{"compound": "Li2AgMnCl6", "space_group": "P1", "system": "neutral Cl interstitial, 30-atom cell, from the pure elements", "method": "PBEsol", "formation enthalpy [eV]": 1.2}
{"compound": "rhombohedral Ta7Mo", "space_group": "R-3m", "system": "Ta_Mo^{0}, 32-atom cell, Mo-rich growth conditions", "method": "HSE06", "remark": "doubtful: it includes the strain energy of another functional's geometry", "formation enthalpy [eV]": 0.4}
{"compound": "tetragonal Ca2Pt3CuAl4", "space_group": "P-4m2", "system": "Ca_Pt^{0} (4-fold site), 30-atom cell, μ_i = μ_i(pure element)", "method": "MS-PBEl", "remark": "doubtful: it includes the strain energy of another functional's geometry", "formation enthalpy [eV]": 4.1}
{"compound": "orthorhombic Fr4AuBr3", "space_group": "Cmmm", "system": "Va_Au^{0}, 32-atom cell, μ_i = μ_i(pure element)", "method": "HSE06", "formation enthalpy [eV]": 0.7}